When Rh$_3$Cu$_2$LiS$_6$ [R$\bar{3}$] is calculated with SCAN (remark: doubtful: it includes the strain energy of another functional's geometry), the excess enthalpy over a mechanical mixture of P$\bar{3}$m1 LiRhS$_2$ and P$\bar{3}$m1 CuRhS$_2$ is 2.227 meV per atom. When Rh$_3$CuLi$_2$S$_6$ [R$\bar{3}$] is calculated with SCAN (remark: doubtful: it includes the strain energy of another functional's geometry), the excess enthalpy over a mechanical mixture of P$\bar{3}$m1 LiRhS$_2$ and P$\bar{3}$m1 CuRhS$_2$ is 1.984 meV per atom.